Computed values

At the RPBE on rescaled r2SCAN geometries level, a freestanding 0.68 nm thick membrane with (110) surface orientation, made of MoSi$_{2}$ (molybdenum disilicide) (I4/mmm) (slab of 3 atomic layers, ordered H adlayer (5.6 atoms/nm²) on the top surface, 300 K, transport along [1$\bar{1}$$\bar{1}$]) (remark: not checked against measurements) shows a ballistic Landauer conductance per unit width at μ − E$_{F}$ = -0.2 eV of 6.69 G₀/nm, a ballistic Landauer conductance per unit width at μ − E$_{F}$ = -0.1 eV of 4.31 G₀/nm, a ballistic Landauer conductance per unit width at μ − E$_{F}$ = +0.1 eV of 3.89 G₀/nm and a ballistic Landauer conductance per unit width at μ − E$_{F}$ = +0.2 eV of 4.58 G₀/nm.
According to PBEsol on rescaled r2SCAN geometries, a freestanding 0.37 nm thick membrane with (111) surface orientation, made of TiN (titanium nitride) (Fm$\bar{3}$m) (thickness 3 atomic layers, two Ti-terminated surfaces, T = 300 K, I ∥ [10$\bar{1}$]) (remark: not checked against measurements) has a ballistic Landauer conductance per unit width at μ − E$_{F}$ = -0.2 eV of 5.01 G₀/nm, a ballistic Landauer conductance per unit width at μ − E$_{F}$ = -0.1 eV of 4.91 G₀/nm, a ballistic Landauer conductance per unit width at μ − E$_{F}$ = +0.1 eV of 4.96 G₀/nm and a ballistic Landauer conductance per unit width at μ − E$_{F}$ = +0.2 eV of 5.02 G₀/nm.
According to PBEsol on rescaled r2SCAN geometries, a freestanding 0.9 nm thick membrane with (110) surface orientation, made of W (tungsten) (Im$\bar{3}$m) (4-monolayer film, J ∥ [1$\bar{1}$$\bar{1}$], 300 K) (remark: not checked against measurements) has a Sharvin conductance per unit width of 15.7 G₀/nm, a ballistic conductance per unit cross-sectional area of 1.36 ×10¹⁵ S/m², a specific ballistic conductance (G/A) divided by its bulk value of 1.43 and a (σ/τ)/(σ/τ)_bulk at equal constant τ of 1.15.
At the r²SCAN level, a freestanding 1.29 nm thick membrane with (100) surface orientation, made of NiAl (nickel monoaluminide) (Pm$\bar{3}$m) (thickness 9 atomic layers, two Al-terminated surfaces, plus an ordered top-side N adlayer, areal density 6.1 at./nm², T = 300 K, I ∥ [010]) (remark: not checked against measurements) shows a Sharvin conductance per unit width of 13.9 G₀/nm, a ballistic conductance per unit cross-sectional area of 0.835 ×10¹⁵ S/m², a specific ballistic conductance (G/A) divided by its bulk value of 0.845, a (σ/τ)/(σ/τ)_bulk at equal constant τ of 0.728 and a G$_{bal}$/G$_{bal}$,clean along the same crystal direction of 0.901.
At the r²SCAN level, a freestanding 1.1 nm thick membrane with (100) surface orientation, made of Mo (molybdenum) (Im$\bar{3}$m) (slab of 7 atomic layers, ordered Cl adlayer (10.1 atoms/nm²) on the top surface, 300 K, transport along [011]) (remark: not checked against measurements; its moments are unsure; the adsorbed atoms are so close that they probably repel and overlap; a lower magnetic state may have been missed) shows a Sharvin conductance per unit width of 11.6 G₀/nm, a ballistic conductance per unit cross-sectional area of 0.814 ×10¹⁵ S/m², a specific ballistic conductance (G/A) divided by its bulk value of 0.708 and a (σ/τ)/(σ/τ)_bulk at equal constant τ of 0.342.
At the r²SCAN level, a freestanding 0.4 nm thick membrane with (001) surface orientation, made of Mo$_{2}$N (dimolybdenum nitride) (I4$_{1}$/amd) (6 atomic layers, 300 K, current along the more conductive in-plane <100> axis) (remark: not checked against measurements) shows a Sharvin conductance per unit width of 4.72 G₀/nm, a ballistic conductance per unit cross-sectional area of 0.923 ×10¹⁵ S/m², a specific ballistic conductance (G/A) divided by its bulk value of 1.00 and a (σ/τ)/(σ/τ)_bulk at equal constant τ of 1.40.
At the RPBE on rescaled r2SCAN geometries level, a freestanding 0.54 nm thick membrane with (010) surface orientation, made of TiSi (titanium monosilicide) (Pnma) (3-monolayer film, J ∥ [001], 300 K) (remark: not checked against measurements) shows a Sharvin conductance per unit width of 2.26 G₀/nm, a ballistic conductance per unit cross-sectional area of 0.319 ×10¹⁵ S/m², a specific ballistic conductance (G/A) divided by its bulk value of 1.36 and a (σ/τ)/(σ/τ)_bulk at equal constant τ of 1.00.
According to r²SCAN, a freestanding 0.75 nm thick membrane with (110) surface orientation, made of CoSi$_{2}$ (cobalt disilicide) (Fm$\bar{3}$m) (slab of 4 atomic layers, ordered F adlayer (5 atoms/nm²) on the top surface, 300 K, transport along [001]) (remark: not checked against measurements) has a Sharvin conductance per unit width of 3.13 G₀/nm, a ballistic conductance per unit cross-sectional area of 0.322 ×10¹⁵ S/m², a specific ballistic conductance (G/A) divided by its bulk value of 0.407, a (σ/τ)/(σ/τ)_bulk at equal constant τ of 0.132 and a G$_{bal}$/G$_{bal}$,clean along the same crystal direction of 0.489.
At the PBEsol + non-self-consistent spin-orbit coupling on rescaled r2SCAN geometries level, a freestanding 3.02 nm thick membrane with (0001) surface orientation, made of MoP (molybdenum phosphide) (P$\bar{6}$m2) (thickness 19 atomic layers, two Mo-terminated surfaces, T = 300 K, I ∥ [1$\bar{1}$00]) (remark: not checked against measurements) shows a Sharvin conductance per unit width of 24.1 G₀/nm, a ballistic conductance per unit cross-sectional area of 0.621 ×10¹⁵ S/m², a specific ballistic conductance (G/A) divided by its bulk value of 1.00 and a (σ/τ)/(σ/τ)_bulk at equal constant τ of 0.691.
According to RPBE on rescaled r2SCAN geometries, a freestanding 0.71 nm thick membrane with (0001) surface orientation, made of WC (tungsten carbide) (P$\bar{6}$m2) (thickness 5 atomic layers, two W-terminated surfaces, T = 300 K, I ∥ [1$\bar{1}$00]) (remark: not checked against measurements) has a Sharvin conductance per unit width of 5.17 G₀/nm, a ballistic conductance per unit cross-sectional area of 0.560 ×10¹⁵ S/m², a specific ballistic conductance (G/A) divided by its bulk value of 2.04 and a (σ/τ)/(σ/τ)_bulk at equal constant τ of 1.92.
According to r²SCAN, a freestanding 0.77 nm thick membrane with (100) surface orientation, made of Ir (iridium) (Fm$\bar{3}$m) (slab of 4 atomic layers, ordered N adlayer (6.7 atoms/nm²) on the top surface, 300 K, transport along [001]) (remark: not checked against measurements) has a Sharvin conductance per unit width of 12.8 G₀/nm, a ballistic conductance per unit cross-sectional area of 1.28 ×10¹⁵ S/m², a specific ballistic conductance (G/A) divided by its bulk value of 0.635, a (σ/τ)/(σ/τ)_bulk at equal constant τ of 0.396 and a G$_{bal}$/G$_{bal}$,clean along the same crystal direction of 0.575.
According to RPBE on rescaled r2SCAN geometries, a freestanding 1.04 nm thick membrane with (100) surface orientation, made of RuAl (ruthenium aluminide) (Pm$\bar{3}$m) (thickness 7 atomic layers, two Al-terminated surfaces, plus an ordered top-side N adlayer, areal density 5.6 at./nm², T = 300 K, I ∥ [011]) (remark: not checked against measurements) has a Sharvin conductance per unit width of 7.38 G₀/nm, a ballistic conductance per unit cross-sectional area of 0.541 ×10¹⁵ S/m², a specific ballistic conductance (G/A) divided by its bulk value of 0.408, a (σ/τ)/(σ/τ)_bulk at equal constant τ of 0.437 and a G$_{bal}$/G$_{bal}$,clean along the same crystal direction of 0.750.
According to PBEsol on rescaled r2SCAN geometries, a freestanding 1.41 nm thick membrane with (10$\bar{1}$0) surface orientation, made of Ru (ruthenium) (P6$_{3}$/mmc) (12 atomic layers, both surfaces Ru-terminated and cleaved 0.78 Å above the next layer, T = 300 K, transport along [1$\bar{2}$10]) (remark: not checked against measurements; functionals differ widely on its moments) has a Sharvin conductance per unit width of 25.2 G₀/nm, a ballistic conductance per unit cross-sectional area of 1.39 ×10¹⁵ S/m², a specific ballistic conductance (G/A) divided by its bulk value of 0.948, a (σ/τ)/(σ/τ)_bulk at equal constant τ of 0.685 and a G↑/(G↑ + G↓) in the ballistic limit (↑ = majority spin) of 51 %.
According to PBEsol on rescaled r2SCAN geometries, a free-standing 1.14 nm thick (100) film of Rh (Fm-3m) (6 atomic layers, with 6.9 F atoms/nm² adsorbed in an ordered layer on the top face, 300 K, current along [011]) (remark: not checked against measurements) has a ballistic Landauer conductance per unit width at μ − E$_{F}$ = -0.2 eV of 21.1 G₀/nm, a ballistic Landauer conductance per unit width at μ − E$_{F}$ = -0.1 eV of 20.1 G₀/nm, a ballistic Landauer conductance per unit width at μ − E$_{F}$ = +0.1 eV of 18.1 G₀/nm and a ballistic Landauer conductance per unit width at μ − E$_{F}$ = +0.2 eV of 18.3 G₀/nm.
According to r²SCAN, a freestanding 1.02 nm thick membrane with (100) surface orientation, made of Al$_{3}$Sc (scandium trialuminide) (Pm$\bar{3}$m) (thickness 5 atomic layers, two Al-terminated surfaces, plus an ordered top-side N adlayer, areal density 6 at./nm², T = 300 K, I ∥ [010]) (remark: not checked against measurements) has a ballistic Landauer conductance per unit width at μ − E$_{F}$ = -0.2 eV of 7.93 G₀/nm, a ballistic Landauer conductance per unit width at μ − E$_{F}$ = -0.1 eV of 7.09 G₀/nm, a ballistic Landauer conductance per unit width at μ − E$_{F}$ = +0.1 eV of 5.38 G₀/nm and a ballistic Landauer conductance per unit width at μ − E$_{F}$ = +0.2 eV of 5.05 G₀/nm.
According to r²SCAN, a freestanding 1.17 nm thick membrane with (010) surface orientation, made of NiSi (nickel monosilicide) (Pnma) (slab of 7 atomic layers, ordered N adlayer (3.5 atoms/nm²) on the top surface, 300 K, transport along [100]) (remark: not checked against measurements) has a ballistic Landauer conductance per unit width at μ − E$_{F}$ = -0.2 eV of 6.88 G₀/nm, a ballistic Landauer conductance per unit width at μ − E$_{F}$ = -0.1 eV of 6.84 G₀/nm, a ballistic Landauer conductance per unit width at μ − E$_{F}$ = +0.1 eV of 7.34 G₀/nm and a ballistic Landauer conductance per unit width at μ − E$_{F}$ = +0.2 eV of 7.69 G₀/nm.
According to r²SCAN, a freestanding 0.72 nm thick membrane with (100) surface orientation, made of Cu (copper) (Fm$\bar{3}$m) (slab of 4 atomic layers, ordered F adlayer (7.8 atoms/nm²) on the top surface, 300 K, transport along [001]) (remark: not checked against measurements) has a ballistic Landauer conductance per unit width at μ − E$_{F}$ = -0.2 eV of 6.93 G₀/nm, a ballistic Landauer conductance per unit width at μ − E$_{F}$ = -0.1 eV of 6.57 G₀/nm, a ballistic Landauer conductance per unit width at μ − E$_{F}$ = +0.1 eV of 5.22 G₀/nm and a ballistic Landauer conductance per unit width at μ − E$_{F}$ = +0.2 eV of 4.77 G₀/nm.
At the PBEsol on rescaled r2SCAN geometries level, a freestanding 0.93 nm thick membrane with (111) surface orientation, made of NiSi$_{2}$ (nickel disilicide) (Fm$\bar{3}$m) (9-atomic-layer slab, both surfaces Si-terminated, unrelaxed spacing of 0.78 Å to the subsurface Ni layer, T = 300 K, transport along [1$\bar{2}$1]) (remark: not checked against measurements) shows a Sharvin conductance per unit width of 6.77 G₀/nm, a ballistic conductance per unit cross-sectional area of 0.562 ×10¹⁵ S/m², a specific ballistic conductance (G/A) divided by its bulk value of 0.924 and a (σ/τ)/(σ/τ)_bulk at equal constant τ of 0.932.
At the PBEsol on rescaled r2SCAN geometries level, a freestanding 0.55 nm thick membrane with (100) surface orientation, made of IrSi (iridium monosilicide) (Pnma) (6-atomic-layer slab, both surfaces Si-terminated, unrelaxed spacing of 1.00 Å to the subsurface Ir layer, T = 300 K, transport along [010]) (remark: not checked against measurements) shows a Sharvin conductance per unit width of 3.52 G₀/nm, a ballistic conductance per unit cross-sectional area of 0.493 ×10¹⁵ S/m², a specific ballistic conductance (G/A) divided by its bulk value of 0.711 and a (σ/τ)/(σ/τ)_bulk at equal constant τ of 0.410.
At the PBEsol + non-self-consistent spin-orbit coupling on rescaled r2SCAN geometries level, a freestanding 0.46 nm thick membrane with (111) surface orientation, made of Mo$_{3}$Al (Pm$\bar{3}$n) (thickness 7 atomic layers, two Al-terminated surfaces, T = 300 K, I ∥ [1$\bar{2}$1]) (remark: not checked against measurements) shows a ballistic Landauer conductance per unit width at μ − E$_{F}$ = -0.2 eV of 1.15 G₀/nm, a ballistic Landauer conductance per unit width at μ − E$_{F}$ = -0.1 eV of 2.05 G₀/nm, a ballistic Landauer conductance per unit width at μ − E$_{F}$ = +0.1 eV of 2.35 G₀/nm and a ballistic Landauer conductance per unit width at μ − E$_{F}$ = +0.2 eV of 2.38 G₀/nm.
According to r2SCAN on rescaled PBEsol geometries, a free-standing 0.78 nm thick (100) film of Pt (Fm-3m) (4 atomic layers, 300 K, current along [001]) (remark: not checked against measurements) has a ballistic Landauer conductance per unit width at μ − E$_{F}$ = -0.2 eV of 15.6 G₀/nm, a ballistic Landauer conductance per unit width at μ − E$_{F}$ = -0.1 eV of 15.2 G₀/nm, a ballistic Landauer conductance per unit width at μ − E$_{F}$ = +0.1 eV of 13.5 G₀/nm and a ballistic Landauer conductance per unit width at μ − E$_{F}$ = +0.2 eV of 12.0 G₀/nm.
According to RPBE on rescaled r2SCAN geometries, a freestanding 0.68 nm thick membrane with (110) surface orientation, made of WSi$_{2}$ (tungsten disilicide) (I4/mmm) (slab of 3 atomic layers, ordered O adlayer (5.6 atoms/nm²) on the top surface, 300 K, transport along [1$\bar{1}$$\bar{1}$]) (remark: not checked against measurements) has a Sharvin conductance per unit width of 5.96 G₀/nm, a ballistic conductance per unit cross-sectional area of 0.671 ×10¹⁵ S/m², a specific ballistic conductance (G/A) divided by its bulk value of 4.21, a (σ/τ)/(σ/τ)_bulk at equal constant τ of 2.06 and a G$_{bal}$/G$_{bal}$,clean along the same crystal direction of 0.816.
At the r²SCAN level, a freestanding 0.64 nm thick membrane with (001) surface orientation, made of TiSi$_{2}$ (titanium disilicide) (Fddd) (axes chosen so that a < b < c, 3-atomic-layer slab, ordered chlorine overlayer on the upper surface, coverage 5.1 atoms nm⁻², 300 K, current in the [1$\bar{1}$0] direction) (remark: not checked against measurements) shows a ballistic Landauer conductance per unit width at μ − E$_{F}$ = -0.2 eV of 3.26 G₀/nm, a ballistic Landauer conductance per unit width at μ − E$_{F}$ = -0.1 eV of 4.13 G₀/nm, a ballistic Landauer conductance per unit width at μ − E$_{F}$ = +0.1 eV of 5.07 G₀/nm and a ballistic Landauer conductance per unit width at μ − E$_{F}$ = +0.2 eV of 5.05 G₀/nm.
According to PBEsol + non-self-consistent spin-orbit coupling on rescaled r2SCAN geometries, a freestanding 1.06 nm thick membrane with (110) surface orientation, made of IrAl (Pm$\bar{3}$m) (5-monolayer film, J ∥ [001], 300 K) (remark: not checked against measurements) has a ballistic Landauer conductance per unit width at μ − E$_{F}$ = -0.2 eV of 11.4 G₀/nm, a ballistic Landauer conductance per unit width at μ − E$_{F}$ = -0.1 eV of 11.1 G₀/nm, a ballistic Landauer conductance per unit width at μ − E$_{F}$ = +0.1 eV of 9.48 G₀/nm and a ballistic Landauer conductance per unit width at μ − E$_{F}$ = +0.2 eV of 9.06 G₀/nm.